crystal	symmetry	system	functional	remark	result
amorphous In-Ga-O with In:Ga = 1:5	-	O atom (bonded to 1 In and 2 Ga; 3.04 Å from the defect) at interstitial H (charge +1; as a hydroxyl; nearest metals Ga at 2.5 Å, Ga at 2.6 Å, In at 2.8 Å, Ga at 2.8 Å and In at 2.9 Å)	r²SCAN	such values missed their lab check; a learned potential made the glass	electric quadrupole coupling constant C_Q of the O-17 nucleus 4.42 MHz; EFG tensor asymmetry 0.74
4H-SiC (P63mc) doped with oxygen to 3.0×10²¹ cm⁻³ (6.25% of the carbon sites)	-	periodic array of neutral dopants, hexagonal site beside 4 Si, at the undoped r2SCAN lattice, site symmetry m, no SOC	TASK on r2SCAN geometries	not checked against measurements; the structure may be peculiar to so small a cell; another form is close in energy, and other methods may prefer it	calculated gap between occupied and unoccupied bands of the doped supercell at the sampled k-points 1.037 eV
wurtzite AlN	P63mc	As on Al's site, net spin 1 μB at charge -1 and 0 μB at charge -2	r²SCAN	one charge is never the lowest (negative U); such values missed their lab check	PL FWHM (0 K, hole capture, initial charge -2) 0.51 eV
β-phase Si₃N₄ (0001) surface with areal densities of 6.0 NH₂/nm² and 6.0 NH/nm²	-	band of the rock of NH2 bonded to Si (the higher in wavenumber of 2 such; one mode per cell) at the reacting site after the step N-H* + HfCp(NMe2)3 → N-Hf(C5H5)(NMe2)2* + HNMe2, supercell cross-section 1.5 nm²	GGA-PBEsol	not checked against measurements; the product may have lower forms; rough, from few k-points	I_IR per cell (in-plane, x + y) 86 km/mol